First-principles data

Task: estimate the r2SCAN result for cobalt on the aluminum site in rhombohedral LaAlO3 (in its lowest form at each charge) (remark: rough, as the host's stress is far from linear; not checked against measurements).
Answer: linear pressure coefficient of ε(0/-1) − E_VBM 52 meV/GPa and pressure coefficient of EC − ε(0/-1) -58 meV/GPa